| crystal | space group | theory | absorption of a small sphere in water (400 to 700 nm) [μm²/μm³] | absorption of a small sphere in water (700 to 1350 nm) [μm²/μm³] |
|---|---|---|---|---|
| Zr2Si | I4/mmm | DFT-r2SCAN | 15 | 5.1 |
| tetragonal BaPtGaAl2 | I4mm | DFT-r2SCAN | 20 | 4.4 |
| tetragonal CaCuAgGa2 | I-4m2 | DFT-r2SCAN | 31 | 4.4 |
| La2Ir2Sn | Immm | DFT-r2SCAN | 13 | 5.4 |
| tetragonal Ca2Pd4GaAl3 | P-4m2 | DFT-r2SCAN | 35 | 3.1 |
| BaPdZn2 | R-3m | DFT-r2SCAN | 31 | 5.7 |
| orthorhombic Y6Rh5In | Immm | DFT-r2SCAN | 23 | 6.9 |
| Ta4AlC2As | P-6m2 | DFT-r2SCAN | 12 | 5.3 |
| Sr3Ag2Au | Cmmm | DFT-r2SCAN | 33 | 15 |
| hexagonal BaRh6B4 | P6/mmm | DFT-r2SCAN | 20 | 6.0 |
| orthorhombic TaNbIrPt | Pmmm | DFT-r2SCAN | 10 | 6.1 |
| monoclinic La2Cu7Ga3 | P2/m | DFT-r2SCAN | 22 | 4.8 |
| cubic ScCoCuIn | F-43m | DFT-r2SCAN | 18 | 6.7 |
| rhombohedral Ti2NbMo2 | R-3m | DFT-r2SCAN | 11 | 3.9 |
| hexagonal LiPd | P-6m2 | DFT-r2SCAN | 22 | 4.0 |
| Ti3C2P | P63/mmc | DFT-r2SCAN | 13 | 4.7 |
| Zr5Rh2Al4 | Pbam | DFT-r2SCAN | 13 | 4.1 |
| TlMo6Se8 | R-3 | DFT-r2SCAN | 6.5 | 3.2 |
| orthorhombic Ba6MgAg5 | Cmmm | DFT-r2SCAN | 21 | 17 |
| tetragonal SrCaMg | P4/nmm | DFT-r2SCAN | 83 | 5.3 |
| tetragonal HfTi2Rh | P4/mmm | DFT-r2SCAN | 14 | 4.3 |
| orthorhombic CaLa3Mg4 | Pmmm | DFT-r2SCAN | 23 | 5.6 |
| tetragonal FeRh5Zn4 | P4/mmm | DFT-r2SCAN | 15 | 6.7 |
| trigonal Ti3CrIn2C2 | P3m1 | DFT-r2SCAN | 13 | 4.6 |
| orthorhombic CeZn2 | Imma | DFT-r2SCAN | 20 | 5.0 |
| tetragonal BiThTe | P4/nmm | r2SCAN+rVV10 | 11 | 9.6 |
| Pd3SnSb | Cm | DFT-r2SCAN | 20 | 5.0 |
| orthorhombic Mg3Co2P2 | Cmcm | DFT-r2SCAN | 20 | 5.2 |
| monoclinic In6Ga2Bi | C2/m | DFT-r2SCAN | 5.0 | 1.5 |
| cubic ScMgNiPt | F-43m | DFT-r2SCAN | 27 | 5.3 |
| TiP-type HfAs | - | DFT-r2SCAN | 18 | 5.3 |
| cubic Nb3Zn2N | P4132 | DFT-r2SCAN | 12 | 3.7 |